B2GP-PLYP-D3(BJ)//ωB97X-D3(BJ) gives the gas-phase dissociation InF2Br → InF2 + Br (remark: not checked against measurements) a dissociation energy at 0 K of 3.11 eV.
hybrid DFT (HSE06) predicts that P on Al's site in wurtzite AlN (P63mc) (charge +1, spin 1/2, about Cs symmetry, nucleus: Al with 4 N at 1.86 to 1.93 Å, 3.15 Å from the atom with the most spin, mean of 2 alike) (remark: this charge is never the stable one; the isotropic part lacks core polarization) has a ²⁷Al isotropic hyperfine coupling constant of 25.3 MHz and a ²⁷Al dipolar hyperfine coupling b (A_∥ = a_iso + 2b) of 1.93 MHz.
r²SCAN+rVV10 gives Ag_4 cluster on monolayer WS₂ (lowest flat-lying form) a minimum intra-cluster Ag-Ag bond length of 2.62 Å, a distance to the nearest surface S atom of 2.62 Å, a Bader charge transfer from the cluster to the support (positive when the cluster loses electrons) of 0.35 e, a cluster-projected net spin moment, Hirshfeld scheme of 0.0 μ_B and an adhesion energy of the cluster to the support, without cluster relaxation energy (positive = attractive) of 1.45 eV.
hybrid DFT (HSE06) gives interstitial Cu in Si2ON2 (Cmc21) (remark: a lower state may be missing; the carriers may be the host's own; less sure for a partly filled d or f shell; the host's gap may be too narrow; this method missed its lab check) a (-/+) charge transition level above the VBM of 4.79 eV and a (-/+) charge transition level below the CBM of 1.81 eV.